Ti7Zn in I4/mmm; r²SCAN; nearest neighbours (Ti–Ti) 2.87 Å; nearest neighbours (Ti–Zn) 2.87 Å
PuOF in P4/nmm; r2SCAN+U; nearest neighbours (Pu–O) 2.35 Å; nearest neighbours (Pu–F) 2.57 Å
C18H16Cl2N4Pd in P-1; r2SCAN+rVV10; nearest neighbours (H–C) 1.07 Å; nearest neighbours (N–C) 1.32 Å; nearest neighbours (C–C) 1.36 Å; nearest neighbours (N–Pd) 2.01 Å; nearest neighbours (Pd–Cl) 2.31 Å
Ni2Pd9Bi in P4/mmm; r²SCAN; nearest neighbours (Ni–Pd) 2.68 Å; nearest neighbours (Pd–Pd) 2.70 Å; nearest neighbours (Pd–Bi) 2.80 Å